Computed values

Calculations on V_O in a-Ga-Zn-O (Ga:Zn = 1:5) (150-atom sample no. 2, Fermi level at the conduction band minimum, against ½O2) with r2SCAN meta-GGA (remark: a learned potential made the glass; not checked against measurements; corrected for the glass's own relaxation) yield a formation energy of the energetically most favourable site, charge 0 of 2.66 eV.
With HSE06 (relaxed in HSE06), we obtain for interstitial H in amorphous In-Zn oxide (In:Zn = 1:2) (156-atom sample no. 6, Fermi level at the conduction band minimum, against ½H2) (remark: a learned potential made the glass; not checked against measurements) a formation energy of the energetically most favourable site, charge +1 of -1.15 eV and a formation energy at the most stable site in charge state -1 (hydride only at charge -1) of 0.67 eV.
With HISS, we obtain for interstitial H in amorphous In-Ga-Zn oxide (In:Ga:Zn = 4:1:1) (174-atom sample no. 4, Fermi level at the conduction band minimum, against ½H2) (remark: a learned potential made the glass; not checked against measurements; includes a lasting rearrangement of the glass) a formation energy of a hydroxyl with two nearby trapped electrons at the most stable site in charge state -1 of -0.11 eV.
Calculations on H_i defect in amorphous In-Ga oxide, cation ratio In:Ga = 1:1 (180-atom sample no. 2, Fermi level at the conduction band minimum, against ½H2) with HSE06 (relaxed in HSE06) (remark: a learned potential made the glass; not checked against measurements; includes a lasting rearrangement of the glass) yield a formation energy of a hydroxyl with two nearby trapped electrons at the most stable site in charge state -1 of 0.58 eV.
Calculations on oxygen vacancy (V_O) in low-density amorphous InGaZnO4 (ρ = 4.75 g/cm³) (168-atom sample no. 1, Fermi level at the conduction band minimum, against ½O2) with DD-PBE0 (remark: a learned potential made the glass; not checked against measurements) yield a formation energy of the energetically most favourable site, charge +2 of 4.27 eV and a formation energy of the energetically most favourable site, charge 0 of 2.48 eV.
With HSE06 (relaxed in HSE06), we obtain for V_O in a-In-Zn-O (In:Zn = 1:5) (150-atom sample no. 1, Fermi level at the conduction band minimum, against ½O2) (remark: a learned potential made the glass; not checked against measurements; corrected for the glass's own relaxation) a formation energy of the energetically most favourable site, charge +2 of 1.86 eV.
With HISS, we obtain for V_O in a-In-Ga-Zn-O (In:Ga:Zn = 2:3:1) (174-atom sample no. 1, Fermi level at the conduction band minimum, against ½O2) (remark: a learned potential made the glass; not checked against measurements) a formation energy of the energetically most favourable site, charge +2 of 3.19 eV and a formation energy of the energetically most favourable site, charge 0 of 2.84 eV.
With r2SCAN meta-GGA, we obtain for V_O in a-Ga-Zn-O (Ga:Zn = 2:1) (168-atom sample no. 5, Fermi level at the conduction band minimum, against ½O2) (remark: a learned potential made the glass; not checked against measurements; corrected for the glass's own relaxation) a formation energy of the energetically most favourable site, charge 0 of 3.05 eV.
Calculations on H_i defect in amorphous In-Zn oxide, cation ratio In:Zn = 5:1 (174-atom sample no. 5, Fermi level at the conduction band minimum, against ½H2) with DD-PBE0 (remark: a learned potential made the glass; not checked against measurements; includes a lasting rearrangement of the glass) yield a formation energy of a hydroxyl with two nearby trapped electrons at the most stable site in charge state -1 of -0.40 eV.
With HSE06 (relaxed in HSE06), we obtain for interstitial H in amorphous In-Ga-Zn oxide (In:Ga:Zn = 2:2:1) (168-atom sample no. 7, Fermi level at the conduction band minimum, against ½H2) (remark: a learned potential made the glass; not checked against measurements) a formation energy of the energetically most favourable site, charge +1 of -0.96 eV and a formation energy at the most stable site in charge state -1 (hydride only at charge -1) of 0.70 eV.
Calculations on V_O in a-In-Ga-Zn-O (In:Ga:Zn = 1:4:1) (174-atom sample no. 3, Fermi level at the conduction band minimum, against ½O2) with HSE06 (relaxed in HSE06) (remark: a learned potential made the glass; not checked against measurements) yield a formation energy of the energetically most favourable site, charge +2 of 3.01 eV and a formation energy of the energetically most favourable site, charge 0 of 2.66 eV.
With r2SCAN meta-GGA, we obtain for H interstitial in amorphous In-Ga-Zn-O (In:Ga:Zn = 1:3:6) (154-atom sample no. 4, Fermi level at the conduction band minimum, against ½H2) (remark: a learned potential made the glass; not checked against measurements; the trap may ionise in a larger cell; includes a lasting rearrangement of the glass) a formation energy of a hydroxyl with two nearby trapped electrons at the most stable site in charge state -1 of -0.61 eV.
Calculations on H interstitial in amorphous In-Ga-Zn-O (In:Ga:Zn = 3:1:1) (168-atom sample no. 2, Fermi level at the conduction band minimum, against ½H2) with r2SCAN meta-GGA (remark: a learned potential made the glass; not checked against measurements) yield a formation energy of the energetically most favourable site, charge +1 of -1.49 eV and a formation energy at the most stable site in charge state -1 (hydride only at charge -1) of 1.11 eV.
Calculations on interstitial H in amorphous In-Zn oxide (In:Zn = 1:1) (162-atom sample no. 4, Fermi level at the conduction band minimum, against ½H2) with DD-PBE0 (remark: a learned potential made the glass; not checked against measurements) yield a formation energy at the most stable site in charge state -1 (hydride only at charge -1) of 0.57 eV.
With HSE06 hybrid DFT, we obtain for V_O in a-In-Ga-Zn-O (In:Ga:Zn = 2:1:2) (161-atom sample no. 5, Fermi level at the conduction band minimum, against ½O2) (remark: a learned potential made the glass; not checked against measurements; corrected for the glass's own relaxation) a formation energy of the energetically most favourable site, charge +2 of 1.70 eV.
With r2SCAN meta-GGA, we obtain for V_O in a-In-Ga-O (In:Ga = 2:1) (180-atom sample no. 8, Fermi level at the conduction band minimum, against ½O2) (remark: a learned potential made the glass; not checked against measurements) a formation energy of the energetically most favourable site, charge +2 of 1.18 eV.
Calculations on V_O in a-In-Ga-O (In:Ga = 3:1) (180-atom sample no. 5, Fermi level at the conduction band minimum, against ½O2) with DD-PBE0 (remark: a learned potential made the glass; not checked against measurements; corrected for the glass's own relaxation) yield a formation energy of the energetically most favourable site, charge +2 of 1.55 eV.
Calculations on interstitial H in amorphous Ga-Zn oxide (Ga:Zn = 5:1) (174-atom sample no. 4, Fermi level at the conduction band minimum, against ½H2) with DD-PBE0 (remark: a learned potential made the glass; not checked against measurements; includes a lasting rearrangement of the glass) yield a formation energy of a hydroxyl with two nearby trapped electrons at the most stable site in charge state -1 of -0.24 eV.
Calculations on a-Ga2O3 containing one V_O (mean over samples, Fermi level at the conduction band minimum, against ½O2) with HSE06 hybrid DFT (remark: a learned potential made the glass; not checked against measurements) yield a formation energy of the energetically most favourable site, charge +2 of 3.48 eV and a formation energy of the energetically most favourable site, charge 0 of 2.84 eV.
Calculations on H interstitial in amorphous In-Ga-Zn-O (In:Ga:Zn = 3:1:2) (168-atom sample no. 5, Fermi level at the conduction band minimum, against ½H2) with HSE06 hybrid DFT (remark: a learned potential made the glass; not checked against measurements) yield a formation energy of the energetically most favourable site, charge +1 of -1.11 eV and a formation energy at the most stable site in charge state -1 (hydride only at charge -1) of 0.95 eV.
With DD-PBE0, we obtain for an O vacancy in amorphous In-Ga-Zn oxide (In:Ga:Zn = 5:1:3) (168-atom sample no. 6, Fermi level at the conduction band minimum, against ½O2) (remark: a learned potential made the glass; not checked against measurements) a formation energy of the energetically most favourable site, charge +2 of 1.92 eV and a formation energy of the energetically most favourable site, charge 0 of 2.53 eV.
Calculations on H interstitial in amorphous In-Ga-Zn-O (In:Ga:Zn = 1:1:4) (156-atom sample no. 5, Fermi level at the conduction band minimum, against ½H2) with HISS (remark: a learned potential made the glass; not checked against measurements) yield a formation energy of the energetically most favourable site, charge +1 of -0.74 eV and a formation energy at the most stable site in charge state -1 (hydride only at charge -1) of 0.24 eV.
Calculations on H_i defect in amorphous In-Ga oxide, cation ratio In:Ga = 1:5 (180-atom sample no. 5, Fermi level at the conduction band minimum, against ½H2) with HSE06 (relaxed in HSE06) (remark: a learned potential made the glass; not checked against measurements) yield a formation energy of the energetically most favourable site, charge +1 of -0.48 eV and a formation energy at the most stable site in charge state -1 (hydride only at charge -1) of 0.33 eV.
Calculations on an O vacancy in amorphous In-Ga oxide (In:Ga = 1:2) (180-atom sample no. 8, Fermi level at the conduction band minimum, against ½O2) with HSE06 hybrid DFT (remark: a learned potential made the glass; not checked against measurements) yield a formation energy of the energetically most favourable site, charge 0 of 2.38 eV.